DFT results

amorphous SiO2 with 4.1 OH/nm², band of the umbrella of CH3 bonded to C (one mode per cell) at the reacting site before the step O-H* + O-Si(nPr)Cl2* → (O)2Si(nPr)Cl* + HCl (earlier: Si(nPr)Cl3 binds at O-H and loses Cl as HCl), 1.5 nm² cell
functional: PBEsol
remark: not checked against measurements; one small patch, and a learned potential made the glass
infrared intensity (per cell, field normal to the surface): 0.1 km/mol

magnesium oxide (Fm-3m), gold substituting for magnesium (Au_Mg), charge +3, atom: Mg with 6 O at 2.03 to 2.17 Å, 3.1 Å from the defect
functional: PBEsol ΔSCF on r²SCAN geometries
remark: such values missed their lab check, which had only other elements; the frozen core may make Mg's shifts 10 to 20% too large
core-level Mg 2p binding-energy shift (relative to the perfect crystal): 1.15 eV

beta-gallium oxide, iron substituting for gallium neighboring carbon substituting for oxygen (Fe_Ga–C_O), charge +3, spin 2, on the Ga site with 6 O at a mean 2.00 Å and the O site with 3 Ga at a mean 1.87 Å, about Cs symmetry, nucleus: O with 3 Ga at 1.93 to 2.03 Å and 1 Fe at 1.97 Å, 1.97 Å from the atom with the most spin, mean of 2 alike
functional: HSE06
isotropic ¹⁷O hyperfine coupling a: -8.18 MHz
axial ¹⁷O hyperfine coupling b (A∥ = a + 2b): -1.57 MHz
net spin on the atom (in its Voronoi cell): 0.071 electrons
net s spin on the atom (in its PAW sphere): 0.004 electrons
net p spin on the atom (in its PAW sphere): 0.045 electrons

five-coordinate site of α-AlF3(01-12), reaction Al* + 3 F* + 2 Hdmae(g) → Al vacancy + AlF(dmae)2(g) + 2 HF(g) (dmae = 2-dimethylaminoethoxide) at a top Al atom (originally bonded to 5 F), 1.92 nm² cell
functional: HSE06-D3(BJ)//r²SCAN+rVV10
remark: r2SCAN+rVV10 missed its lab check on which materials etch
overall reaction energy per atom removed: 4.24 eV

near-interface H interstitial at Al2SiO5 on GaN(0001), 2.8 Å into the amorphous Al2SiO5 from interface 2, the N face, (000-1), of GaN against Al2SiO5, bonded to 1 O at charge +1, bonded to 1 Al at charge -1, Fermi level at the VBM of GaN, against H2 molecules
functional: HSE06
remark: one site in one model; its depth differs with its charge; not checked against measurements
formation energy (charge -1): 3.17 eV

ZB gallium arsenide, zinc substituting for gallium neighboring selenium substituting for arsenic (Zn_Ga–Se_As), charge 0, atom: Zn with 3 As at 2.42 Å and 1 Se at 2.58 Å, part of the defect
functional: PBEsol ΔSCF on r²SCAN geometries
remark: such values missed their lab check, which had only other elements; one k-point can split like atoms by about 0.3 eV
core-level Zn 2p binding-energy shift (relative to Zn on Ga's site at charge -1): 0.45 eV

Ta(CH3OH)(CH3O)2N(ads) → Ta(CH3O)2N(ads) + CH3OH(ads) on ε-TaN(10-11) (N termination)
functional: harmonic transition-state theory on r²SCAN+rVV10//rev-vdW-DF2
remark: the same calculation in rev-vdW-DF2 missed its lab check on barriers; the barrier may be too low, as DFT didn't follow the whole path
log10 of the forward rate constant in s⁻¹ (200 °C): 9.6
log10 of the forward rate constant in s⁻¹ (300 °C): 10.2
log10 of the forward rate constant in s⁻¹ (400 °C): 10.6
log10 of the backward rate constant in s⁻¹ (300 °C, per site at unit coverages): 3.9

rearranged form of amorphous Si3N4 with F and NH, one impact of a neutral 15 eV Ar atom, incident along the normal, on a line that passes 1.77 Å from H 0.7 Å above the top and 1.30 Å from N at the top, slab at 0 K, at the moment of the greatest force on the projectile
functional: r²SCAN molecular dynamics
remark: one trajectory, not a mean; a learned potential made the glass
force on the projectile: 11.9 eV/Å
distance from the projectile to the nearest N atom: 2.03 Å
depth of the projectile (below the host's highest atom, negative above it): -0.42 Å
kinetic energy of the projectile: 3.26 eV

wurtzite aluminum nitride (P6_3mc), cobalt substituting for aluminum (Co_Al), net spin 5 μB at charge +1 and 4 μB at charge 0
functional: HISS
remark: such values missed their lab check
emission width at 0 K (electron capture at charge +1): 0.55 eV

a-Ga-Zn-O (cation ratio Ga:Zn = 5:1), O atom (bonded to 3 Ga; 3.50 Å from the defect) at an O vacancy (charge +2; the missing O was bonded to 3 Ga; nearest metals Ga at 2.2 Å, Ga at 2.5 Å, Ga at 2.6 Å, Ga at 3.1 Å and Zn at 3.1 Å)
functional: r2SCAN
remark: not checked against measurements; a learned potential made the glass; without the cell's charged background, about 0.2 eV higher per unit of positive charge; with the core hole its sign may differ
initial-state O 1s binding-energy shift (relative to its element's mean in the defect-free film): 0.04 eV
initial-state O 1s binding-energy shift (relative to the same atom without the defect): 0.39 eV

InN (000-1) face covered with adsorbed hydrogen, reaction Ga(C2H5)3(g) + H* → Ga(C2H5)2* + C2H6(g) (exchange with a surface group; the molecule's C atom bonds to the surface group's H atom, and the rest of the molecule stays on the surface) at a surface N atom, H on three top atoms in four, 1.30 nm² cell
functional: r²SCAN+rVV10
remark: not checked against measurements
adsorption energy before reaction (negative if bound): -1.99 eV
reaction energy (from the separated reactants to the separated products): -0.95 eV
reaction energy (from the separated reactants to the adsorbed products, before desorption): -1.26 eV
desorption energy of the gaseous product: 0.31 eV

a-Ga-Zn-O (cation ratio Ga:Zn = 2:1), O atom (bonded to 2 Ga and 1 Zn; 3.73 Å from the defect) at an O vacancy holding two H (charge 0; as two H on metals; the missing O was bonded to 2 Ga and 1 Zn; nearest metals Ga at 1.7 Å, Ga at 1.9 Å, Zn at 2.0 Å, Zn at 3.0 Å and Ga at 3.1 Å)
functional: LAK on r²SCAN geometries
remark: such values missed their lab check; a learned potential made the glass
quadrupole coupling C_Q of ¹⁷O: 5.01 MHz

reaction Ti(N(CH3)2)3Cp(g) + 2 SiH3N(CH3)2(g) → TiSi2(s) + CpH(g) + 3 HN(CH3)2(g) + 2 CH3NCH2(g) + 2 H2(g)
functional: ωB97M-V with measured sublimation enthalpies and rev-vdW-DF2's formation energy of the solid
remark: this method missed its lab check
reaction enthalpy at 298 K: 2.43 eV

reaction Ru(acac)2(CO)2* + O* → Ru(acac)2(CO)* + CO2* on Ru(10-11), acac: acetylacetonate
functional: RPBE//rev-vdW-DF2
remark: this method puts whole depositions too far uphill
reaction energy (each species adsorbed separately): 0.39 eV

pentatitanium trisilicide (P6_3/mcm), chlorine in an interstitial position (Cl_i), most stable site, Cl next to 6 Ti, Cl taken from Cl2 gas
functional: r²SCAN+rVV10 on rescaled r²SCAN geometries
remark: not checked against measurements
solution energy (without zero-point energy): -1.98 eV
solution energy (with zero-point energy from r2SCAN): -1.94 eV

Ge(110), with one H on each top Ge atom, etch step (*Ge)(*GeH)2GeBr + HBr(g) → (*GeH)2GeBr2 + *GeH (HBr breaking the Ge-Ge back bond), 1.36 nm² cell
functional: RPBE//r²SCAN+rVV10
remark: r2SCAN+rVV10 missed its lab check on barriers
activation barrier (from the adsorbed state): 2.00 eV
transition-state energy (relative to the separated reactants): 1.98 eV
reverse barrier: 1.91 eV

complex of one oxygen vacancy and 2 fluorine atoms near the m-HfO2(001)/a-SiO2 interface, 0.5 Å into the monoclinic HfO2 from interface 2
functional: r2SCAN
remark: one site in one model; shallow levels aren't counted; includes a wider rearrangement of the stack
stable charge across the gap of monoclinic HfO2: 0.00 e

diamond cubic silicon, tellurium at a substitutional site neighboring sulfur at a substitutional site (Te_Si–S_Si), net spin 1 μB at charge +1 and 0 μB at charge 0
functional: HISS
remark: depends on the cell's size; this method missed its lab check
transition level above valence band (+1/0): 1.35 eV
transition level below conduction band (+1/0): 0.07 eV

monoclinic HfO2 (P21/c), Mg on Hf's site next to Ti on Hf's site, net spin 1 μB at charge -1 and 0 μB at charge -2
functional: HISS
remark: one charge is never the lowest (negative U); such values missed their lab check
relaxation energy (charge -1, from the geometry of charge -2): 1.47 eV
Huang Rhys factor (charge -1, from the geometry of charge -2): 42
effective phonon energy (charge -1, along the -1/-2 configuration coordinate): 30 meV
relaxation energy (charge -2, from the geometry of charge -1): 1.57 eV
Huang Rhys factor (charge -2, from the geometry of charge -1): 42
effective phonon energy (charge -2, along the -1/-2 configuration coordinate): 33 meV

sapphire (alumina), magnesium substituting for aluminum neighboring carbon substituting for aluminum (Mg_Al–C_Al), in its lowest form at each charge
functional: r2SCAN
remark: the supercell may bias an open shell's anisotropy; not checked against measurements
slope of the formation energy with tensile biaxial strain in the (001) plane (charge +1, Fermi level at the valence band top): 30 meV/%
slope of the formation energy with tensile strain under uniaxial stress along [100] (charge +1, Fermi level at the valence band top, minimum over orientations): -9 meV/%
slope of the formation energy with tensile strain under uniaxial stress along [100] (charge +1, Fermi level at the valence band top, maximum over orientations): 33 meV/%

polar orthorhombic (Pca21) ZrO2 with Y on 3.12% of the cation sites and Cl on 1.56% of the anion sites, stress-free, one quasi-random Zr31YO63Cl cell, uniform polarization reversal with oxygen crossing the cation planes, through Pbcm
functional: LDA
remark: the same calculation in r2SCAN+rVV10 missed its lab check; real films switch at far lower fields
intrinsic coercive field from the path's steepest slope (forward): 14.0 MV/cm
intrinsic coercive field from the path's steepest slope (backward): 13.8 MV/cm

α-quartz GeO2 (P3121), F on O's site next to F on O's site, charge +1, spin 1/2, about C1 symmetry, nucleus: F with 1 Ge at 1.72 Å, part of the defect, 3.2 Å from the atom with the most spin
functional: PBEsol on HSE06 geometries
remark: this charge is never the stable one; in a test radical the isotropic part was over 25% off the all-electron value
isotropic ¹⁹F hyperfine coupling a: 7.35 MHz
axial ¹⁹F hyperfine coupling b (A∥ = a + 2b): 1.53 MHz

MoBr4 adsorbed on Si-terminated tetragonal MoSi2(112) precovered with 6.5 CH3 per nm², 1.24 nm² cell
functional: optB88-vdW//rev-vdW-DF2
remark: the same calculation in rev-vdW-DF2 missed its lab check on clean surfaces; the surface itself rearranges; the layer rearranges into a higher form than its reference, and a lower one may exist; an adsorbed state may be short-lived; the layer has a lower arrangement that the search missed; may include a further rebuilding of the surface
adsorption energy (negative if bound): -0.35 eV

niobium carbide (Fm-3m), manganese diffusion via vacancies, on C's site, paired with a vacancy of C
functional: r2SCAN
Bader charge of Mn (in the lowest state): -0.11 e
magnetic moment of Mn (in the lowest state): 0.94 μB
relaxation volume (in the lowest state): 10.7 Å³
shortest Mn-C distance (in the lowest state): 2.14 Å
shortest Mn-Nb distance (in the lowest state): 2.23 Å